Simulation summary

C9H15F3O3 (space group P63) was studied in r2SCAN+rVV10, where its electron density-of-states effective mass equals 1.1 m_e, its effective conduction band density of states (300 K) equals 3.1e+19 per cm³, its energy separation to the next conduction band equals 0.42 eV, its effective mass (holes) equals 9.3 m_e, its m*_DOS,h equals 13 m_e and its Nv at 300 K equals 1.2e+21 per cm³.

Within r2SCAN, CaAl2O(BO3)2 (space group R-3c) is found to have an electron density-of-states effective mass of 0.55 m_e, an effective conduction band density of states (300 K) of 1e+19 per cm³, an energy separation to the next conduction band of 0.56 eV, an effective mass (holes) of 13 m_e, a m*_DOS,h of 16 m_e and a Nv at 300 K of 1.6e+21 per cm³.

Within r2SCAN+rVV10, Rb5Se3 (space group I4/m) is found to have an electron density-of-states effective mass of 4.3 m_e, an effective conduction band density of states (300 K) of 2.2e+20 per cm³, an energy separation to the next conduction band of 2.95 eV, an effective mass (holes) of 6.9 m_e, a m*_DOS,h of 6.1 m_e and a Nv at 300 K of 3.8e+20 per cm³.

Ba2BiInS5 (space group Cmc21) was studied in r2SCAN+rVV10, where its electron density-of-states effective mass equals 0.36 m_e, its effective conduction band density of states (300 K) equals 5.4e+18 per cm³, its energy separation to the next conduction band equals 0.34 eV, its effective mass (holes) equals 1.0 m_e, its m*_DOS,h equals 1.6 m_e and its Nv at 300 K equals 5.2e+19 per cm³.